Computed values

Ag4(S2O7)(SO4) (P1) by r²SCAN+rVV10 → heat of formation -1.04 eV atom⁻¹
ScRuN (P42/mmc) by r2SCAN → heat of formation -0.81 eV atom⁻¹
CdBeSe2 (Pna21) by r²SCAN+rVV10 → heat of formation -0.81 eV atom⁻¹
Y3MoN5 (P21/c) by r2SCAN → heat of formation -1.49 eV atom⁻¹
Sr4O2(SO4)S (P1) by r2SCAN → heat of formation -2.50 eV atom⁻¹
TaOs8C (Cmcm) by r2SCAN → heat of formation -0.02 eV atom⁻¹
MgSb2S4 (Cmc21) by r²SCAN+rVV10 → heat of formation -0.71 eV atom⁻¹
AlSnAsO4 (P-1) by r²SCAN+rVV10 → heat of formation -2.02 eV atom⁻¹